| Compound | Symmetry | Case | Method | Formation energy from the elements [eV per atom] | lab value |
|---|---|---|---|---|---|
| BaSc3InO2 | P4/nmm | - | DFT (r2SCAN) | -1.9 | - |
| LaAg2AlS4 | I222 | - | r2SCAN+rVV10 | -1.2 | - |
| Cs4AsCl3 | P21 | - | r2SCAN+rVV10 | -1.9 | - |
| NaCu4Sb | F-43m | - | DFT-PBEsol | 0.0 | - |
| KTi2O4 | Pmmn | - | DFT (r2SCAN) | -3.0 | - |
| LaBi2O4I | P4/mmm | - | r2SCAN+rVV10 | -2.1 | - |
| Sr2CoRuO6 | C2/m | - | DFT (r2SCAN) | -2.1 | - |
| half-Heusler HfRhSb | - | - | DFT (r2SCAN) | -1.1 | - |
| Ta2Se | P4/ncc | - | r2SCAN+rVV10 | -0.5 | - |
| KBa15NpW7O40 | Cm | - | hybrid DFT (HSE06) | -2.7 | - |
| Ge4V4Re2O25 | P-1 | - | r2SCAN+rVV10 | -2.0 | - |
| Ba2AlSe3 | C2/m | - | r2SCAN+rVV10 | -1.8 | - |
| Sc3SiTe2 | C2/m | - | DFT (r2SCAN) | -1.2 | - |
| RaZrO3 | Pm-3m | - | r2SCAN+rVV10 | -3.6 | - |
| MgV3O4 | I4/mmm | - | r2SCAN+U | -2.3 | - |
| Ta26Cu | Im-3m | spin-restricted | DFT (r2SCAN) | 0.0 | - |
| Tm4RuPt11 | P4/m | - | DFT (r2SCAN) | -1.1 | - |
| Y4ZrAlSi2 | C2/m | no spin | DFT (r2SCAN) | -0.6 | - |
| TiSnS2 | P-3m1 | - | r2SCAN+rVV10 | -1.1 | - |
| Mg4Ag11Be | P4mm | - | DFT (r2SCAN) | -0.1 | - |
| MgAs2O5 | P-1 | - | DFT (r2SCAN) | -1.8 | - |
| Mg6GeTe8 | Imm2 | - | r2SCAN+rVV10 | -0.7 | - |
| LaWO4Cl | P21/c | - | DFT (r2SCAN) | -2.7 | - |
| Ca3Y2Ti3O12 | Ia-3d | - | DFT (r2SCAN) | -3.5 | - |
| AlTa2O6 | P42/mnm | - | DFT (r2SCAN) | -3.1 | - |
| K2Si4O9 | I-4 | - | DFT (r2SCAN) | -2.8 | K2Si4O9 (triclinic, P-1): formation enthalpy = -4315.8 kJ/mol, or -2.982 eV/atom (298 K) |
| Ga6Sb4O15 | P63mc | - | DFT (r2SCAN) | -1.7 | - |
| MgSi4C3N2 | I-4m2 | - | r2SCAN+rVV10 | -0.7 | - |
| BaMo2O5F4 | P21 | - | HSE06+D3 | -2.5 | - |
| Pb2SF2 | I4/mmm | - | r2SCAN+rVV10 | -1.7 | - |
| La5Nd3O12 | P3m1 | - | hybrid DFT (HSE06) | -3.5 | - |
| Pd3Al4 | R3 | no spin | DFT (r2SCAN) | -0.7 | - |